Simulation summary

Hf6HgBi2 [P-62m]; HSEsol; density of states within about 0.2 eV of the Fermi level: 0.414 states/eV per atom
BaSmGe2 [Cmcm, #63]; HSE12s; density of states within about 0.2 eV of the Fermi level: 0.309 states/eV per atom; spin polarisation near the Fermi level: 14.66 %; largest spin moment on one atom: 5.921 μB
Co4Cu3Pd [P-6m2, #187]; PBEsol; density of states within about 0.2 eV of the Fermi level: 1.107 states/eV per atom; spin polarisation near the Fermi level: -71.92 %; largest spin moment on one atom: 1.695 μB
CoIr4Zn [P4/mmm, #123], same cell size and shape as CoPt4Zn; SCAN+rVV10; density of states within about 0.2 eV of the Fermi level: 0.886 states/eV per atom; spin polarisation near the Fermi level: 2.08 %; largest spin moment on one atom: 1.903 μB
Cu3Ga [Fm-3m], on the lattice of Co3Ga; LAK; density of states within about 0.2 eV of the Fermi level: 0.256 states/eV per atom; mean Fermi velocity: 12.22 10⁵ m/s
PtFeP2 [P2_1/m, #11], same cell size and shape as RuFeP2; PBEsol; density of states within about 0.2 eV of the Fermi level: 0.555 states/eV per atom
TiTaRu2Ga4 [P4mm, #99], same cell size and shape as TiTaRu2Al4; r2SCAN; density of states within about 0.2 eV of the Fermi level: 0.633 states/eV per atom
V2ZrS4Te2 [P-3m1, #164]; r2SCAN+rVV10; density of states within about 0.2 eV of the Fermi level: 0.564 states/eV per atom; spin polarisation near the Fermi level: 75.06 %; largest spin moment on one atom: 1.486 μB
Mn2Ni4SiGe [P4/mmm]; r2SCAN; density of states within about 0.2 eV of the Fermi level: 0.567 states/eV per atom; spin polarisation near the Fermi level: -32.45 %; largest spin moment on one atom: 3.769 μB
ordered In0.5Al1.5NAs [Cm, #8], under 1.5 GPa; PBEsol; density of states within about 0.2 eV of the Fermi level: 0.075 states/eV per atom
W2Co3Cu [R-3m, #166], same cell size and shape as Nb2Co3Cu; PBEsol; density of states within about 0.2 eV of the Fermi level: 1.391 states/eV per atom; spin polarisation near the Fermi level: -21.07 %; shear modulus (Hill average): 115.3 GPa; Young's modulus (Hill average): 295.2 GPa; elastic constant C11: 395.1 GPa; elastic constant C12: 150.3 GPa
IrCo5 [P-62m, #189]; HSE12; density of states within about 0.2 eV of the Fermi level: 0.284 states/eV per atom; spin polarisation near the Fermi level: -11.09 %; largest spin moment on one atom: 2.383 μB
Mg2Y3Sn [P-3m1, #164], biaxial ε∥ = -1.2%, (0001) plane; rSCAN; density of states within about 0.2 eV of the Fermi level: 0.600 states/eV per atom
CuZr [Cm, #8]; WC; density of states within about 0.2 eV of the Fermi level: 0.998 states/eV per atom
ZrIn2Ga [I4/mmm, #139]; HSE06; density of states within about 0.2 eV of the Fermi level: 0.246 states/eV per atom; mean Fermi velocity: 8.618 10⁵ m/s; shear modulus (Hill average): 65.36 GPa; Young's modulus (Hill average): 158.9 GPa; elastic constant C11: 162.8 GPa; elastic constant C12: 86.30 GPa
CoSn [Pm-3m], on the lattice of CoAl; r2SCAN+SOC; density of states within about 0.2 eV of the Fermi level: 0.778 states/eV per atom; largest orbital moment on one atom, in size: 0.016 μB
VIrRhCo [Pmmm, #47]; PBEsol; density of states within about 0.2 eV of the Fermi level: 0.615 states/eV per atom; mean Fermi velocity: 4.121 10⁵ m/s; shear modulus (Hill average): 187.6 GPa; Young's modulus (Hill average): 466.8 GPa; Poisson's ratio (Hill average): 0.244; longitudinal speed of sound in a polycrystal: 6.419 km/s
AgCu [R-3m, #166], +1.5% [0001] uniaxial strain; LDA; density of states within about 0.2 eV of the Fermi level: 0.290 states/eV per atom; mean Fermi velocity: 12.15 10⁵ m/s
Ti4NiRh [P4/mmm, #123], biaxial ε∥ = -3%, (001) plane; WC (remark: doubtful: the average over energy may be far from the value at the Fermi level itself, and can even change the other way); density of states within about 0.2 eV of the Fermi level: 0.720 states/eV per atom
GeSnC [I4_1md, #109]; TASK; density of states within about 0.2 eV of the Fermi level: 0.269 states/eV per atom
ScGe2 [Cmcm, #63]; HISS; density of states within about 0.2 eV of the Fermi level: 0.302 states/eV per atom
Hf2S [P6_3/mmc, #194], uniaxial [1-100] strain of -2.4%, laterally clamped; HSE12s+SOC (remark: doubtful); density of states within about 0.2 eV of the Fermi level: 0.381 states/eV per atom
Ge3Si4C3 [Cm, #8], under 4 GPa; PBEsol+D3(BJ) (remark: doubtful: the k-mesh, or the interpolation on it, may be too coarse); density of states within about 0.2 eV of the Fermi level: 0.101 states/eV per atom
AuAlTi2O6 [P4/mmm, #123]; r2SCAN (remark: doubtful: the average over energy may be far from the value at the Fermi level itself, and can even change the other way); density of states within about 0.2 eV of the Fermi level: 0.180 states/eV per atom